Simulation summary

CaAuAl4 in Cmcm by DFT (r2SCAN) -> unscreened plasma energy of free electrons 4.77 eV, least unscreened plasma energy over polarisations 3.19 eV, lowest plasmon 14.28 eV, plasmonic quality −ε1/ε2 at 633 nm 0.05, sunlight absorbed by an opaque piece 35 %, daylight through a 10 nm film 16 %
Ca2Pt4GeSi3 in P-4m2 by DFT (r2SCAN) -> unscreened plasma energy of free electrons 4.93 eV, least unscreened plasma energy over polarisations 2.14 eV, lowest plasmon 17.89 eV, plasmonic quality −ε1/ε2 at 633 nm 0.90, sunlight absorbed by an opaque piece 34 %, daylight through a 10 nm film 37 %
Zr3Cu2Al4 in C2/m by DFT (r2SCAN) -> unscreened plasma energy of free electrons 3.43 eV, least unscreened plasma energy over polarisations 2.63 eV, lowest plasmon 15.96 eV, sunlight absorbed by an opaque piece 49 %, daylight through a 10 nm film 29 %, width of hyperbolic range 0.00 eV
Zr9In2Sn in P4/mmm by DFT (r2SCAN) -> unscreened plasma energy of free electrons 3.38 eV, least unscreened plasma energy over polarisations 3.23 eV, lowest plasmon 15.77 eV, plasmonic quality −ε1/ε2 at 633 nm 0.15, sunlight absorbed by an opaque piece 38 %, daylight through a 10 nm film 22 %
Sr2PtZn6 in P-3m1 by DFT (r2SCAN) -> unscreened plasma energy of free electrons 4.62 eV, least unscreened plasma energy over polarisations 4.35 eV, lowest plasmon 11.05 eV, plasmonic quality −ε1/ε2 at 633 nm 0.84, sunlight absorbed by an opaque piece 28 %, daylight through a 10 nm film 27 %
LaAuZnAl2 in I-4m2 by DFT (r2SCAN) -> unscreened plasma energy of free electrons 5.42 eV, least unscreened plasma energy over polarisations 5.26 eV, lowest plasmon 13.11 eV, sunlight absorbed by an opaque piece 40 %, daylight through a 10 nm film 22 %, width of hyperbolic range 0.00 eV
Ca5Mg3 in I4/mcm by DFT (r2SCAN) -> unscreened plasma energy of free electrons 3.76 eV, least unscreened plasma energy over polarisations 3.68 eV, lowest plasmon 9.27 eV, plasmonic quality −ε1/ε2 at 633 nm 3.1, sunlight absorbed by an opaque piece 18 %, daylight through a 10 nm film 63 %
Ni6GaTe2 in I4mm by DFT (r2SCAN) -> unscreened plasma energy of free electrons 2.78 eV, least unscreened plasma energy over polarisations 1.68 eV, lowest plasmon 17.89 eV, plasmonic quality −ε1/ε2 at 633 nm 0.52, sunlight absorbed by an opaque piece 38 %, daylight through a 10 nm film 30 %